Simulation summary

compound  case  method  remark  result
hydroxylated (-111) surface of monoclinic HfO2 with terminal and bridging OH coverages of 2.3 and 2.3 nm⁻², respectively  reaction Ru(tmm)(CO)3 → RuC7H6O3* (in which the surface's O-H bond parts; Ru(tmm)(CO)3 = tricarbonyl(trimethylenemethane)ruthenium), 1.31 nm² cell, gas at 10 Pa  transition-state theory on HSE06-D3(BJ)//r²SCAN+rVV10  r2SCAN+rVV10 missed its lab check on sticking probabilities  Arrhenius activation energy of the reaction from the adsorbed state (250 °C) 0.72 eV; log10 of the rate constant of the reaction from the adsorbed state in s⁻¹ (250 °C) 4.7; log10 of the reverse rate constant in s⁻¹ (250 °C) 5.6; log10 of the forward rate per site in s⁻¹, ignoring the reverse reaction (250 °C) -1.0
bare W(110) surface  reaction MoO2(acac)2 → MoO(acac)2* + O* (MoO2(acac)2 = bis(acetylacetonato)dioxomolybdenum) at a full inhibitor layer of butanethiol (bound by BuSH → C4H9S* + ½ H2; 6.1 per nm²), 1.48 nm² cell, gas at 10 Pa  transition-state theory on r²SCAN+rVV10  not checked against measurements; from a constrained structure, not a true saddle; with estimated vibrations  Arrhenius activation energy of the reaction from the adsorbed state (250 °C) 5.86 eV; log10 of the prefactor of the reaction from the adsorbed state in s⁻¹ (250 °C) 9.1; log10 of the rate constant of the reaction from the adsorbed state in s⁻¹ (250 °C) -47.4; log10 of the reaction probability per collision (250 °C) -60.3
a-SiO2 (4.1 OH/nm²)  reaction O-H* + Ru(acac)2(CO)2 → O-Ru(acac)(CO)2* + Hacac (Ru(acac)2(CO)2 = bis(acetylacetonato)dicarbonylruthenium) at a full inhibitor layer of bis(dimethylamino)dimethylsilane (bound by SiMe2(NMe2)2 + H* → SiC4H12N* + C2H7N; 2.1 per nm²), 1.45 nm² cell, gas at 10 Pa  transition-state theory on rev-vdW-DF2//r²SCAN+rVV10  not checked against measurements; from a constrained structure, not a true saddle; one patch of a glass that a learned potential made; the slab has a lower form; the top may be a constrained point on the way into the layer; with estimated vibrations  Arrhenius activation energy of the reaction from the adsorbed state (250 °C) 2.18 eV; log10 of the rate constant of the reaction from the adsorbed state in s⁻¹ (250 °C) -10.3; log10 of the reverse rate constant in s⁻¹ (250 °C) 6.0; log10 of the reaction probability per collision (250 °C) -22.9
clean TiN(100) surface  reaction C2F3O2* + H2 → CF3COOH + H* at a full inhibitor layer of CF3COOH (bound by CF3COOH → C2O2F3* + ½ H2; 5.6 per nm²), 1.78 nm² cell, gas at 10 Pa  transition-state theory on optB88-vdW//r²SCAN+rVV10  r2SCAN+rVV10 missed its lab check on layers' densities and losses; a higher saddle may lie on the way  Arrhenius activation energy of the reaction from the adsorbed state (250 °C) 1.71 eV; log10 of the rate constant of the reaction from the adsorbed state in s⁻¹ (250 °C) -7.7; log10 of the reverse rate constant in s⁻¹ (250 °C) 12.5; log10 of the reaction probability per collision (250 °C) -24.9